DFT results

r2SCAN+rVV10 gives a surface Mo atom (bonded to O and 10 Mo, and to 2 Si of the adsorbate; 1.0 Å below the adsorbate-free surface's top heavy atom) beside intact adsorbed Si2H6 on p(2×1)-O/Mo(110) (0.5 ML, threefold hollow) (θ = 0.89 nm⁻²) (remark: partly dissociated, with a bond stretched by over 18%) a bond length Mo-O of 2.14 Å, a shortest bond length Mo-Mo of 2.65 Å, a longest bond length Mo-Mo of 3.31 Å, a shortest bond length Mo-Si (to the adsorbate) of 2.56 Å and a longest bond length Mo-Si (to the adsorbate) of 2.63 Å.